Computed values

In1 O4 Pa1 (space group P4/mmm) by HSE06 -> E_form -2.80 eV per atom
Cu1 Li4 Si2 Zn1 (space group P4̄m2) by r²SCAN -> calculated density 3.44 g/cm³, E_hull (compound itself excluded from the hull) 0 meV per atom, cohesive energy per atom 2.93 eV per atom, electronic density of states at the Fermi level N(EF) 0.19 per eV per atom
H2 In1 Mg3 (space group P4mm) by r²SCAN -> E_form -0.12 eV per atom
Li1 Sb2 Th1 (space group I4/mmm) by optB86b-vdW -> calculated density 7.89 g/cm³, E_hull (compound itself excluded from the hull) 46 meV per atom, electronic density of states at the Fermi level N(EF) 0.41 per eV per atom
C5 Nb2 Ta4 (space group C2/m) by r²SCAN -> magnetization M 0.00 Bohr magnetons per atom
Br3 K5 O2 (space group Pcca) by HSE06 -> calculated bandgap energy 3.23 eV
Al1 Ca1 Cu2 (space group R3̄m), (011̄2) facet by r²SCAN -> work function 3.33 eV
F2 Hf2 O9 Pb3 (space group C2/c) by r²SCAN+rVV10 -> electron DOS mass 0.35 m₀, density of states effective mass of holes mdh 3.35 m₀, minimum interband spacing to the next-higher band over near-edge electron states 1.76 eV, electron effective mass in the lightest direction 0.29 m₀, largest principal value of the conduction-band effective mass tensor 0.56 m₀, splitting between the spin-up and spin-down conduction band minima 0.00 eV
As31 B31 Ge1 Si1 (space group R3m), temperature: 300 by Boltzmann equation in PET-MAD, on a structure that the potential relaxed and DFT didn't -> fraction of the scattering of heat-carrying phonons arising from four-phonon (4ph) processes at room temperature in a Boltzmann transport calculation with a machine learning interatomic potential (MLIP) 15.2 %, phonon MFP at 50% of cumulative κL at room temperature from the Boltzmann transport equation with an MLIP 523.4 nm, a-axis lattice thermal conductivity at room temperature (BTE, machine-learned potential) 290.14 W m⁻¹ K⁻¹, MLIP-BTE κl ∥ b at room temperature 290.14 W m⁻¹ K⁻¹, c-axis lattice thermal conductivity at room temperature from the Boltzmann transport equation with a machine-learned potential 368.06 W m⁻¹ K⁻¹
Al16 Cu12 Li1 (space group I4̄3m), start: r²SCAN by G0W0@r²SCAN -> hot-electron lifetime at 2 eV (G0W0) 13.3 fs, mean free path for inelastic scattering of 2 eV electrons at the G0W0 level 7.1 nm, τh at 2 eV (G₀W₀) 13.1 fs, hole IMFP at 2 eV (G0W0) 6.2 nm, mean free path for inelastic scattering of 5 eV electrons at the G0W0 level 1.8 nm
As4 Ge1 Si1 Zn2 (space group I4̄), (101) facet by r²SCAN -> surface energy 0.79 J/m2
Al1 Nb1 Zn2 (space group P4/mmm) by r²SCAN -> volume per atom 15.0 A^3/atom
Ag1 Al1 Ga1 Na1 O4 (space group P3m1) by r²SCAN+rVV10 -> vertical energy gap from the conduction band edge to the next band up 2.46 eV, smallest separation ΔE_min to the next band for near-edge hole states 1.04 eV, effective hole mass mh* along the direction of smallest mass 1.91 m₀, energy separation between the VBM and the opposite-spin valence band edge 0.00 eV, VB1–VB2 splitting at the VBM 1.53 eV
Cs1 Ta3 Te3 (space group P6₃/m) by r²SCAN -> root mean square Fermi velocity 2.61 10⁵ m/s, plasma frequency ωp along a 0.96 eV, plasma frequency for light polarized along b 0.96 eV, ωp,c 3.64 eV, Drude plasma frequency anisotropy ratio at the r2SCAN level (largest over second largest of the three axes) 3.8
Ac2PbSe (space group P4/mmm) by anisotropic Eliashberg theory in r²SCAN -> anisotropic Eliashberg Tc (r2SCAN) 0.0 K
Pb1 S2 (space group P2) by optB86b-vdW -> magnetization M 0.00 Bohr magnetons per atom
Ca3 O4 Y1 (space group I4/mmm) by r²SCAN -> calculated density 4.14 g/cm³, E_hull (compound itself excluded from the hull) 73 meV per atom, cohesive energy per atom 5.86 eV per atom, electronic density of states at the Fermi level N(EF) 0.19 per eV per atom
In1 O6 Sc3 (space group R3) by r²SCAN -> calculated density 4.80 g/cm³, E_hull (compound itself excluded from the hull) 44 meV per atom, cohesive energy per atom 6.46 eV per atom
O6 Ta1 Ti1 Y1 (space group P312) by r²SCANh -> high-frequency relative permittivity 4.38, frequency of the softest optical mode at the Brillouin-zone center -29 cm⁻¹, highest optical phonon frequency for q → 0 including the nonanalytic term 774 cm⁻¹
La2 O4 (space group P1̄) by r²SCAN+rVV10 -> bulk modulus K 88 GPa
Ca3 O8 Sc4 (space group R3̄m) by r²SCAN -> volume per atom 12.6 A^3/atom
Bi6 Ca1 S4 (space group P3̄m1) by r²SCAN -> bulk modulus K 27 GPa
Ga1 N2 Y3 (space group P6₃/mmc) by G0W0@r²SCAN -> hot-electron lifetime at 2 eV (G0W0) 5.0 fs, mean free path for inelastic scattering of 2 eV electrons at the G0W0 level 2.4 nm, mean free path for inelastic scattering of 5 eV electrons at the G0W0 level 0.7 nm, τh at 2 eV (G₀W₀) 3.5 fs, hole IMFP at 2 eV (G0W0) 1.1 nm
Li1 N3 V2 (space group P6₃mc) by a learned potential, on a structure that the potential relaxed and DFT didn't -> mean atomic volume of the structure optimised with a machine-learned potential and not with DFT 8.63 A^3/atom, formation energy from a machine-learning potential on its own relaxed structure without DFT relaxation -0.842 eV per atom, MLIP energy above competing phases (MLIP-relaxed structure, no DFT relaxation) 148 meV per atom
Pb1 S5 Sn2 (space group Pnma) by r²SCAN+rVV10 -> magnetization M 0.00 Bohr magnetons per atom
O6 W1 Zr2 (space group P4₂/nmc) by r²SCAN+U -> calculated bandgap energy 2.59 eV
Be1 Mg1 Si1 (space group P6₃/mmc) by r²SCAN -> calculated density 2.19 g/cm³, E_hull (compound itself excluded from the hull) 110 meV per atom, cohesive energy per atom 3.38 eV per atom, electronic density of states at the Fermi level N(EF) 0.13 per eV per atom
Mo1 S4 W1 (space group Pmma), temperature: 300 by Boltzmann equation in r²SCAN+D4 -> direction-averaged lattice contribution to the thermal conductivity at room temperature from Boltzmann transport theory at the r2SCAN level 58.99 W m⁻¹ K⁻¹, lowest directional κL at room temperature (r2SCAN+vdW) 3.00 W m⁻¹ K⁻¹, ratio of maximum to minimum directional lattice thermal conductivity at room temperature from the Boltzmann transport equation with the r2SCAN functional 33.67, mean phonon Γ/ω (r2SCAN+vdW, 300 K) 0.2 %, fraction of the phonon thermal conductivity carried by interband tunneling at room temperature (r2SCAN BTE) 0.07 %
Ge1 Hf1 La1 Nb1 O16 Zr4 (space group P2₁), temperature: 300 by Boltzmann equation in PET-MAD, on a structure that the potential relaxed and DFT didn't -> coherence fraction κC/κL at room temperature (MLIP, BTE) 49.89 %, fraction of the scattering of heat-carrying phonons arising from four-phonon (4ph) processes at room temperature in a Boltzmann transport calculation with a machine learning interatomic potential (MLIP) 5.3 %, phonon MFP at 50% of cumulative κL at room temperature from the Boltzmann transport equation with an MLIP 3.7 nm, a-axis lattice thermal conductivity at room temperature (BTE, machine-learned potential) 1.79 W m⁻¹ K⁻¹, MLIP-BTE κl ∥ b at room temperature 1.50 W m⁻¹ K⁻¹, c-axis lattice thermal conductivity at room temperature from the Boltzmann transport equation with a machine-learned potential 1.39 W m⁻¹ K⁻¹
O5 V2 (space group P4/n) by G0W0@r²SCAN -> Nv*K* (electrons, G_0W_0) 3.4, G₀W₀ conduction-band effective mass in the light-mass direction 0.98 m₀, assured Nv*K* for electrons from one-shot GW 2.2, assured electron DOS mass mde from one-shot GW 2.25 m₀
Li5 O10 Ta3 (space group P1̄) by r²SCAN -> E_form -2.79 eV per atom
In1 Ir1 O6 Sr2 (space group C2/m) by r²SCAN -> max. atomic moment 0.82 μB, magnetisation μ0M 0.00 T, lowest energy among non-FM spin configurations, referenced to FM -16 meV per magnetic atom